First-principles data

Within r2SCAN+rVV10, HfO$_{2}$ + 12.5 at.% La + 12.5 at.% Nb (cation basis), orthorhombic Pbca, antipolar (fully relaxed, single Hf$_{24}$La$_{4}$Nb$_{4}$O$_{64}$ SQS) (remark: not checked against measurements) is found to have a computed bandgap (counting any defect levels) of 3.04 eV.
Pca2₁ Hf$_{0.5}$Zr$_{0.5}$O$_{2}$ with 6.25% Yb on cation sites, compensated by vacancies on 1.56% of O sites (no applied stress, Hf$_{15}$Zr$_{15}$Yb$_{2}$O$_{63}$ quasirandom supercell (one configuration), homogeneous reversal via polar-spacer layer interchange) was studied in HSE06 on r2SCAN+rVV10 geometries (remark: 4f levels left out), where its computed bandgap (at the transition state) equals 5.27 eV.
Within HSE06 on r2SCAN+rVV10 geometries, wz-ZnO ((0001) epitaxial film, biaxial strain of -2%, spatially uniform P reversal passing through hexagonal BN-like layers) is found to have a computed bandgap (at the transition state) of 2.86 eV.
Within DFT (LDA), O-deficient, Be-doped monoclinic ZrO$_{2}$ (P21/c), 3.12% of cation sites holding Be and 1.56% of O sites empty for charge neutrality (coherent with the (001) plane of the polar phase at 0% biaxial strain, in its own most stable orientation, one SQS supercell (Zr$_{31}$BeO$_{63}$)) (remark: not checked against measurements) is found to have a computed bandgap (counting any defect levels) of 3.56 eV.
Within hybrid DFT (HSE06), Pca2₁ ZrO$_{2}$ with Gd on 6.25% and Nb on 6.25% of the cation sites (fully relaxed, single Zr$_{28}$Gd$_{2}$Nb$_{2}$O$_{64}$ SQS) (remark: not checked against measurements; 4f levels left out) is found to have a computed bandgap (counting any defect levels) of 4.78 eV.
lanthanum-doped monoclinic ZrO$_{2}$ (P21/c) with a dopant cation fraction of 6.25%, compensating oxygen vacancies at a site fraction of 1.56% and the dopants filling neighboring cation planes one by one along the polar phase's c direction (Zr$_{30}$La$_{2}$O$_{63}$ periodic cell, no epitaxial constraint, relaxed lattice) was studied in hybrid DFT (HSE06) (remark: not checked against measurements), where its computed bandgap (counting any defect levels) equals 5.14 eV.
the 180° domain wall on (11-20) in wurtzite AlP (the armchair inversion boundary, at -3% biaxial strain across the polar axis) was studied in HSE06 on r2SCAN+rVV10 geometries (remark: not checked against measurements; small changes of the gap are unreliable), where its computed bandgap (of a single domain, on the supercell's k-mesh) equals 2.52 eV, its computed bandgap (with the walls, on the supercell's k-mesh) equals 2.59 eV, its valence band maximum relative to that of a single domain equals -0.04 eV and its CBO relative to a single domain equals 0.04 eV.
Within HSE06 on r2SCAN+rVV10 geometries, tetragonal (P42/nmc) HfO2 (clamped to the polar phase's (111) plane at 0% biaxial strain, in its own lowest orientation) (remark: not checked against measurements) is found to have a computed bandgap of 6.35 eV.
Within HSE06 on r2SCAN+rVV10 geometries, wurtzite AlN with La on 16.7% of the cation sites ((0001) film at +2% biaxial strain, one quasi-random Al40La8N48 cell) (remark: this method missed its lab check) is found to have a computed bandgap (counting any defect levels) of 3.58 eV.
Ce-doped m-Hf$_{0.5}$Zr$_{0.5}$O$_{2}$ (P21/c), 12.5 cat% Ce (fully relaxed, single Hf$_{14}$Zr$_{14}$Ce$_{4}$O$_{64}$ SQS) was studied in DFT (PBEsol) (remark: not checked against measurements), where its computed bandgap (counting any defect levels) equals 2.11 eV.
t-HfO$_{2}$:Ba (P42/nmc) with 6.25% Ba on the cation sublattice and 3.12% charge-compensating V_O on the O sublattice (coherent with the (001) plane of the polar phase at +2% biaxial strain, in its own most stable orientation, one SQS supercell (Hf$_{30}$Ba$_{2}$O$_{62}$)) was studied in DFT (r2SCAN) (remark: not checked against measurements; the tetragonal cell is distorted, and is tetragonal only on average), where its computed bandgap (counting any defect levels) equals 4.73 eV.
the perovskite compound SrZrO$_{3}$ (pseudomorphic (111) layer, equibiaxial strain +2%, crystal symmetry P21/c) was studied in DD-PBE0 on r2SCAN+rVV10 geometries (remark: not checked against measurements), where its computed bandgap equals 5.63 eV.
Within HSE06 on r2SCAN+rVV10 geometries, wurtzite AlN alloyed with Mg and Ta at 16.7% and 8.33% of the cation sites, respectively (fully relaxed, single Al$_{36}$Mg$_{8}$Ta$_{4}$N$_{48}$ SQS) (remark: this method missed its lab check) is found to have a computed bandgap (counting any defect levels) of 3.17 eV.
Within HSE06 on r2SCAN+rVV10 geometries, P21/c-phase ZrO$_{2}$ with 6.25% Si on cation sites, the dopants filling adjacent cation planes in turn, with the plane normal along the polar phase's b axis (Zr$_{30}$Si$_{2}$O$_{64}$ periodic cell, no epitaxial constraint, relaxed lattice) (remark: not checked against measurements; the monoclinic phase is strongly distorted) is found to have a computed bandgap (counting any defect levels) of 5.47 eV.
Within HSE06 on r2SCAN+rVV10 geometries, polar orthorhombic (Pca21) HfO2 with Ba on 3.12% of the cation sites and compensating vacancies on 1.56% of the O sites ((001) film at +1% biaxial strain, one quasi-random Hf31BaO63 cell, uniform polarization reversal with oxygen crossing the cation planes, through Pbcm) is found to have a computed bandgap (at the transition state) of 4.95 eV.
antipolar orthorhombic (Pbca) Hf0.5Zr0.5O2 with Ti on 12.5% of the cation sites (stress-free, one quasi-random Hf14Zr14Ti4O64 cell) was studied in HSE06 on r2SCAN+rVV10 geometries (remark: not checked against measurements), where its computed bandgap (counting any defect levels) equals 4.59 eV.
Within HSE06 on r2SCAN+rVV10 geometries, O-deficient, La-doped monoclinic Hf$_{0.5}$Zr$_{0.5}$O$_{2}$ (P21/c), 12.5% of cation sites holding La and 3.12% of O sites empty for charge neutrality (coherent with the (001) plane of the polar phase at +2% biaxial strain, in its own most stable orientation, one SQS supercell (Hf$_{14}$Zr$_{14}$La$_{4}$O$_{62}$)) (remark: not checked against measurements) is found to have a computed bandgap (counting any defect levels) of 5.17 eV.
polar orthorhombic ZrO$_{2}$ (space group Pca2₁) (in-plane lattice fixed to the polar phase's (001) plane at +1% biaxial strain, most stable orientation of this phase) was studied in HSE06 on r2SCAN+rVV10 geometries (remark: not checked against measurements), where its computed bandgap equals 5.47 eV.
Within HSE06 on r2SCAN+rVV10 geometries, O-deficient, Ga-doped monoclinic ZrO$_{2}$ (P21/c), 6.25% of cation sites holding Ga and 1.56% of O sites empty for charge neutrality (coherent with the (001) plane of the polar phase at 0% biaxial strain, in its own most stable orientation, one SQS supercell (Zr$_{30}$Ga$_{2}$O$_{63}$)) (remark: not checked against measurements) is found to have a computed bandgap (counting any defect levels) of 5.22 eV.
Within DFT (LDA), wurtzite Al$_{0.67}$Sc$_{0.33}$N with Ti on 4.17% of the cation sites and C on 4.17% of the anion sites (fully relaxed, single Al$_{30}$Sc$_{16}$Ti$_{2}$C$_{2}$N$_{46}$ SQS) (remark: the same calculation in HSE06 missed its lab check) is found to have a computed bandgap (counting any defect levels) of 2.61 eV.
cerium-doped Hf$_{0.25}$Zr$_{0.75}$O$_{2}$ in the polar Pca2_1 phase, Ce on 6.25% of cation sites (no applied stress, Zr$_{23}$Hf$_{7}$Ce$_{2}$O$_{64}$ quasirandom supercell (one configuration), homogeneous reversal via polar-spacer layer interchange) was studied in HSE06 on r2SCAN+rVV10 geometries (remark: the band's highest image may be no saddle; another path to the same state is lower), where its computed bandgap (at the transition state) equals 4.21 eV.
Within HSE06 on r2SCAN+rVV10 geometries, polar o-phase (Pca21) HfO$_{2}$ containing uncompensated O vacancies at a site concentration of 3.12% (stress-free Hf$_{32}$O$_{62}$ supercell, lowest-barrier unconstrained polarization reversal pathway found in 32 f.u.) is found to have a computed bandgap (at the transition state) of 2.25 eV.
Within DFT (LDA), Pca2₁ ZrO$_{2}$ with 6.25% Sr on cation sites, compensated by vacancies on 3.12% of O sites ((001) film, ε$_{xx}$ = ε$_{yy}$ = +2%, single SQS cell (Zr$_{30}$Sr$_{2}$O$_{62}$)) (remark: not checked against measurements) is found to have a computed bandgap (counting any defect levels) of 3.38 eV.
Within r2SCAN+rVV10, monoclinic (P21/c) Hf0.5Zr0.5O2 with Gd on 6.25% of the cation sites and compensating vacancies on 1.56% of the O sites (clamped to the polar phase's (001) plane at +1% biaxial strain, in its own lowest orientation, one quasi-random Hf15Zr15Gd2O63 cell) (remark: not checked against measurements; 4f levels left out) is found to have a computed bandgap (counting any defect levels) of 4.24 eV.